Simulation summary

Task: estimate the HSE06 ΔSCF on r2SCAN geometries result for the Ta_i defect in 4H-carborundum (P63mc) (4H polytype, charge -1, atom: Ta with 6 C at 2.21 to 2.38 Å and 6 Si at 2.27 to 2.41 Å, part of the defect) (remark: such values missed their lab check, which had only other elements; the frozen core may make Ta's shifts 10 to 20% too large).
Answer: Ta 4f core-level shift with respect to Ta_Si in the +1 charge state -5.06 eV